Formula	Case	Functional	Remark	Ru-C separation at the saddle point for the dissociating bond [Å]	ν‡ (magnitude of the imaginary frequency, fixed slab) [cm⁻¹]	net Bader charge of the adsorbate at the transition state [e]	ZPE correction to the forward barrier [eV]
reaction Ru(dmbd)(CO)3* → Ru(dmbd)(CO)2* + CO* on Ru(10-11)	dmbd: 2,3-dimethylbutadiene	rev-vdW-DF2	it probably has a faster way to split	2.38	65	-1.11	-0.01